Q: What does r2SCAN meta-GGA give for Sn on Ga's site at the As core of the perfect 60° dislocation in cubic As1 Ga1 (F-43m, no. 216) (Burgers vector 1/2⟨110⟩, line along ⟨110⟩, glide plane (111), core structure: glide set, with a 5/7 ring and a single period, one defect per 16.0 Å of line)?
A: The nearest-neighbor distance of Sn at the dislocation core, charge state +1 is 2.63 Å, the q_Löwdin(Sn) at the dislocation core, defect charge q = +1 is 0.49 e, the distance from the dislocation core center to the most stable site, q = +1 is 3.8 Å and the excess Voronoi volume, in the undecorated dislocation core, of the lowest-energy site for defect charge +1 is 10.9 %.